DFT results

Task: estimate the PET-OMAD-S (machine-learned potential) result for Ta2AsP (Pc).
Answer: enthalpy of mixing ΔH_mix from the I41md end members TaAs and TaP 16.64 meV atom⁻¹